Q: What does HSE06 hybrid DFT give for interstitial H near the interface of amorphous HfO2 on amorphous InGa3Zn2O8 (3.4 Å into the amorphous HfO2 from interface 2, bonded to 1 O at charge +1, bonded to 2 Hf at charge -1) (remark: one site in one model; a metastable level; this method missed its lab check)?
A: The ε<sub>vert</sub>(-1→0) − E<sub>VBM</sub>(a-InGa<sub>3</sub>Zn<sub>2</sub>O<sub>8</sub>) is 0.38 eV, the Franck-Condon shift in the final state of the -1 → 0 charge transition is 1.65 eV and the configuration coordinate displacement ΔQ for the 0/-1 transition is 5.4 amu^½ Å.

Q: What does HSE06 hybrid DFT give for an O vacancy near the interface of amorphous Al2O3 on amorphous InGa3Zn2O8 (4.9 Å into the amorphous InGa3Zn2O8 from interface 1, at a site bonded to 1 Ga + 1 In + 1 Zn) (remark: one site in one model; a metastable level; the glass itself may hold the carrier; this method missed its lab check; includes rebonding)?
A: The ε<sub>vert</sub>(+1→0) − E<sub>VBM</sub>(a-InGa<sub>3</sub>Zn<sub>2</sub>O<sub>8</sub>) is 3.37 eV, the Franck-Condon shift in the final state of the +1 → 0 charge transition is 0.66 eV, the ε<sub>vert</sub>(0→+1) − E<sub>VBM</sub>(a-InGa<sub>3</sub>Zn<sub>2</sub>O<sub>8</sub>) is 1.45 eV, the Franck-Condon shift in the final state of the 0 → +1 charge transition is 1.26 eV and the configuration coordinate displacement ΔQ for the +1/0 transition is 6.3 amu^½ Å.